Simulation summary

freestanding HfO2 membrane with (001) faces and 8 cation layers, derived from the polar oIII polymorph (Pca2_1), c as the polar axis, 1×2 slab, 1 O²⁻ removed from the negative side and placed on the positive side in each 52 Å² cell
functional: r2SCAN on r2SCAN+rVV10 geometries
remark: not checked against measurements
specific surface energy (mean of both faces): 2.09 J m⁻²
ΔE_tot w.r.t. the bulk P21/c phase: 489.1 meV per cation
bulk energy of the parent phase with respect to monoclinic P21/c bulk: 61.7 meV per cation
electron potential energy in vacuum outside the positive polar surface minus that outside the negative one: -0.01 eV

vacancy of Zr in free-standing monolayer ZrNCl (β)
functional: rev-vdW-DF2
remark: not checked against measurements
q = 0 formation energy w.r.t. hcp Zr: 10.00 eV

adsorbate-free W(110), one impact of a neutral 35 eV Ar atom, impact along the surface normal, target point offset 0.1 Å from the highest W, lateral distances 0.10 Å to top W and 1.48 Å to subsurface W (2.1 Å deep), substrate temperature 0 K
functional: r2SCAN molecular dynamics
remark: not checked against measurements; one trajectory, not a mean
N_broken (slab bonds, final): 0.00

β-Si3N4(0001) with 6.0 OH and 6.0 NH per nm², reaction O-H* + Hf(NMe2)4 → O-Hf(NMe2)3* + HNMe2 (Hf(NMe2)4 = tetrakis(dimethylamido)hafnium) at a full inhibitor layer of bis(dimethylamino)dimethylsilane (bound by SiMe2(NMe2)2 + H* → SiC4H12N* + C2H7N; 2.0 per nm²), 1.50 nm² cell
functional: optB88-vdW//r2SCAN+rVV10
remark: not checked against measurements; the separated products may be too high; the slab has a lower form
overall energy change of reaction from isolated reactants to isolated products: 0.82 eV

a-GaZnO (Ga:Zn = 2:1), O atom (bonded to 3 Ga at 1.85 to 1.91 Å), sample 2, generated by quenching, no defect introduced
functional: HSE06 on r2SCAN geometries
remark: such values missed their lab check; a learned potential made the glass
¹⁷O QCC (C_Q): 6.40 MHz

C substituting for Si at the (211) twin boundary in C11b WSi2, most open Si substitutional site, solute coverage 1/0.85 nm⁻²
functional: DFT-r2SCAN
remark: not checked against measurements; the solute relaxes over 1 Å off that site
bulk-to-segregation-site energy difference for the solute, substitutional in bulk WSi2 as reference (negative = exothermic segregation): -1.82 eV

Pt-substituted IrSi(011) (Si-terminated, one Si → Pt, site depth 1.5 Å), crystal axes b, a, c in order of increasing length
functional: BEEF-vdW on rescaled rev-vdW-DF2 geometries
remark: the same calculation in rev-vdW-DF2 missed its lab check on pure metals; reference state: a whole plane shifted sideways, so it may depend on the slab's size
energy change on moving the impurity to this site from an equivalent site 4.5 Å below the surface: -0.53 eV

a-InZnO (In:Zn = 1:3), O atom (bonded to 1 In and 3 Zn; 2.66 Å from the defect) at an O vacancy holding one H (charge +1; as H on metal; the missing O was bonded to 1 In and 3 Zn; nearest metals Zn at 1.7 Å, In at 2.1 Å, Zn at 2.2 Å, Zn at 2.5 Å and Zn at 3.1 Å)
functional: LAK on r2SCAN geometries
remark: such values missed their lab check; a learned potential made the glass
¹⁷O QCC (C_Q): 2.82 MHz

NbAs (niobium monoarsenide) [I4_1md], freestanding 1.18 nm (001) film, 8 atomic planes, different top and bottom terminations (top: Nb), ordered array of 8.3 N adatoms per nm² on the upper surface, at 300 K, current flow in the better-conducting in-plane ⟨100⟩ direction
functional: PBEsol on rescaled r2SCAN geometries
remark: not checked against measurements
ballistic conductance per unit width at E − E_F = -0.2 eV: 8.06 G₀/nm
ballistic conductance per unit width at E − E_F = -0.1 eV: 8.12 G₀/nm
ballistic conductance per unit width at E − E_F = +0.1 eV: 5.17 G₀/nm
ballistic conductance per unit width at E − E_F = +0.2 eV: 4.54 G₀/nm

a-SiO2 with an OH site density of 4.1 sites/nm², triisobutylaluminium adsorbed, 1.45 nm² periodic slab, gas held at 10 Pa
functional: transition-state theory on ωB97M-V//r2SCAN+rVV10
remark: not checked against measurements; one patch of a glass that a learned potential made; the slab has a lower form
lg θ_eq for molecular adsorption at 250 °C, with no reactions considered: -1.6

C (carbon) [P6_3/mmc], graphite-like structure, [10-10] tensile loading, zero lateral and shear stresses
functional: r2SCAN+rVV10
true stress in tension at 15% strain: 102.8 GPa
true stress in tension at 17.5% strain: 105.8 GPa
true stress in tension at 20% strain: 106.9 GPa
true stress in tension at 22.5% strain: 105.4 GPa
true stress in tension at 25% strain: 97.9 GPa

cubic rocksalt (B1) AlN with 8.33% lanthanum substitution on the cation sublattice, zero pressure, one Al44La4N48 SQS
functional: DFT-PBEsol
remark: the same calculation in r2SCAN+rVV10 missed its lab check
ΔE vs. wurtzite (B4): 307.5 meV per formula unit

a-InZnO (In:Zn = 2:1), In atom (bonded to 6 O; 3.85 Å from the defect) at an O vacancy holding two H (charge 0; as two H on metals; the missing O was bonded to 4 In; nearest metals In at 2.1 Å, In at 2.2 Å, In at 2.7 Å, In at 3.0 Å and In at 3.5 Å)
functional: DFT-r2SCAN
remark: such values missed their lab check, which had only other elements; a learned potential made the glass; the structure isn't a minimum in HSE06
¹¹⁵In C_Q: -262 MHz
quadrupole asymmetry parameter η: 0.72

elemental silicon-I, V_Si-Li_i associate, charge +1, spin 1, about Cs symmetry, nucleus: Si with 3 Si at 2.32 to 2.36 Å and 1 Li at 2.54 Å, 4.26 Å from the atom with the most spin
functional: PBEsol on HSE06 geometries
net unpaired spin inside the atomic Voronoi polyhedron: 0.241 electrons

trimethylaluminum (TMA) adsorbed on clean NiO(100), intact molecule, surface coverage 0.73 nm^-2
functional: rev-vdW-DF2//r2SCAN+rVV10
remark: not checked against measurements; no Hubbard U; counts from the monomer, though the vapour can be largely dimers
adsorption energy, negative when adsorption is favourable: -2.00 eV

interstitial S inside the layer in free-standing monolayer MoS2 (2H) under 2% biaxial tension
functional: r2SCAN+rVV10 + SOC
remark: the same atoms are lower as another defect; such values missed their lab check
E(2+/+) - E_VBM: -0.48 eV
E_CBM - E(2+/+): 1.77 eV
ε(+2/+1) − E_vac: -6.50 eV
E(+/0) - E_VBM: 0.17 eV
E_CBM - E(+/0): 1.12 eV
ε(+1/0) − E_vac: -5.84 eV